Simulation summary

| Compound | Case | Functional | Remark | Result |
|---|---|---|---|---|
| H-covered Si(001)-2×1 | band of the scissor of GeH2 bonded to two Si (2 modes per cell) at the reacting site before the step H* + H* → H2(g) (with one atom from each of two neighbouring top atoms that aren't dimerised (GeH-H and GeH-H); each site atom also has an outer H), 2.4 nm² cell | GGA-PBEsol | not checked against measurements; rough, from few k-points | IR intensity per cell summed over both in-plane directions 20 km/mol |
| bare α-quartz SiO2(0001), closed by siloxane bridges | band of the rock of CH3 bonded to C (mixed with the C-C stretch of CH3 bonded to C; the highest in wavenumber of 4 such; 4 modes per cell) at the reacting site after the step Hf(NEtMe)4 → Hf(NEtMe)3* + NEtMe*, 1.4 nm² cell | r2SCAN+rVV10 | not checked against measurements; the product may have lower forms | per-cell infrared absorption intensity for light polarized normal to the surface 3.9 km/mol |